Simulation summary

Within PET-OMat-S (machine-learned potential), a neutral Li_i center in tetragonal AgAlSiTe4 [I-4] (35-atom simulation cell, with respect to the elemental phases) is found to have a ΔEf of -0.81 eV.
A neutral Vac_Hf center in rhombohedral HfSeH2 [R-3m] (32-atom simulation cell, with respect to the elemental phases) was studied in MACE-MPA-0+D3(BJ) (machine-learned potential), where its ΔEf equals 5.65 eV.
A neutral Mo_i center in cubic MoPd12 [Im-3] (26-atom simulation cell, Pd-rich chemical potentials) was studied in DFT (LDA) (remark: doubtful: it includes the strain energy of another functional's geometry), where its ΔEf equals 0.74 eV.
Within DFT (r2SCAN), a neutral As_Pd center in hexagonal La2PdAs2 [P63/mmc] (30-atom simulation cell, with respect to the elemental phases) is found to have a ΔEf of 1.45 eV.
Within hybrid DFT (HSE06), a neutral Ag_Au center (next to 1 Ag, 1 Pd and 6 Sn) in trigonal Pd3Au4AgSn8 [P-3m1] (48-atom simulation cell, with respect to the elemental phases) (remark: doubtful: it includes the strain energy of another functional's geometry) is found to have a ΔEf of 0.53 eV.
Within DFT-PBEsol, a neutral F vacancy (site 1 of 3) in CsSnF3 [Pnma] (40-atom cell, from the pure elements) is found to have a ΔEf of 4.99 eV.
A neutral Vac_Fe center in cubic TaFe2Sn [Fm-3m] (32-atom simulation cell, with respect to the elemental phases) was studied in MS1 (remark: not the ground state; doubtful: it includes the strain energy of another functional's geometry), where its ΔEf equals -0.20 eV.
A neutral Vac_Nb center (site 1 of 3) in triclinic Ta3Nb5P8 [P1] (32-atom simulation cell, with respect to the elemental phases) was studied in DFT (LDA) (remark: doubtful: it includes the strain energy of another functional's geometry), where its ΔEf equals 5.01 eV.
A neutral Vac_Pd center (site 3 of 3) in tetragonal Sr2Pd4GeAs3 [P-4m2] (30-atom simulation cell, with respect to the elemental phases) was studied in hybrid DFT (HSE06) (remark: doubtful: it includes the strain energy of another functional's geometry), where its ΔEf equals 1.69 eV.
Within DFT (r2SCAN), a neutral O_i center in tetragonal Zr2Co2Al [P4/mbm] (30-atom simulation cell, with respect to the elemental phases) is found to have a ΔEf of -3.36 eV.
Within DFT (LDA), a neutral Vac_H center (site 2 of 5) in triclinic InNH5OF4 [P-1] (24-atom simulation cell, with respect to the elemental phases) is found to have a ΔEf of 4.11 eV.
Within PET-MAD-S 1.6 (machine-learned potential), a neutral Vac_Ti center in orthorhombic TiSi [Cmmm] (32-atom simulation cell, Ti-rich chemical potentials) is found to have a ΔEf of 1.62 eV.
Within PET-OMat-S (machine-learned potential), a neutral Cu_Fe center in cubic TiFeCuAl [F-43m] (32-atom simulation cell, with respect to the elemental phases) is found to have a ΔEf of -0.21 eV.
A neutral Va_Nb center (12-fold site) in tetragonal Nb3VRu4 [P4/mmm] (32-atom simulation cell, with respect to the elemental phases) was studied in TM (remark: doubtful: it includes the strain energy of another functional's geometry), where its ΔEf equals 2.38 eV.
A neutral Vac_Pd center (next to 1 Ge and 11 Pd) in tetragonal Pd8Ge [I4/mmm] (27-atom simulation cell, Pd-rich chemical potentials) was studied in PET-OMAD-S (machine-learned potential), where its ΔEf equals 1.40 eV.
A neutral Vac_Ga center in cubic Ca3GaN [Pm-3m] (35-atom simulation cell, with respect to the elemental phases) was studied in DFT-PBEsol, where its ΔEf equals 0.75 eV.
Within r2SCAN+rVV10, a neutral Ti_Pt center (next to 6 Ni, 2 Pt and 4 Ti) in orthorhombic Ti2Pt3Ni3 [Pmmm] (32-atom simulation cell, with respect to the elemental phases) is found to have a ΔEf of 1.39 eV.
Within rMS-RPBEl, a neutral Mg_In center in tetragonal Mg4Pd3In [P4/mmm] (32-atom simulation cell, with respect to the elemental phases) (remark: doubtful: it includes the strain energy of another functional's geometry) is found to have a ΔEf of 0.23 eV.
Within hybrid DFT (HSE06), a neutral P_Al center (next to 1 As and 3 P) in monoclinic Ga3Al3P5As [P2] (24-atom simulation cell, with respect to the elemental phases) (remark: doubtful: it includes the strain energy of another functional's geometry) is found to have a ΔEf of 3.62 eV.
A neutral Y vacancy in Y3O [P6322] (24-atom cell, Y-rich) was studied in r2SCAN+SOC, where its ΔEf equals 1.98 eV.
Within DFT (r2SCAN), a neutral Vac_Al center (site 5 of 7) in tetragonal Ti5Al11 [P4mm] (32-atom simulation cell, Ti-rich chemical potentials) is found to have a ΔEf of 1.98 eV.
Within DFT-PBEsol, a neutral Ni_Pt center (site 1 of 2) in tetragonal FePt3Ni12 [I4/mmm] (32-atom simulation cell, with respect to the elemental phases) is found to have a ΔEf of 0.35 eV.
Within OFR2, a neutral As vacancy (site 3 of 4) in In7PAs4Sb2 [R3m] (42-atom cell, from the pure elements) (remark: doubtful: it includes the strain energy of another functional's geometry) is found to have a ΔEf of 2.40 eV.
Within hybrid DFT (HSE06), a neutral Vac_Ir center (next to 4 Ir and 6 Si) in monoclinic Ir3PtNi4Si8 [Pm] (32-atom simulation cell, with respect to the elemental phases) (remark: doubtful: it includes the strain energy of another functional's geometry) is found to have a ΔEf of 2.32 eV.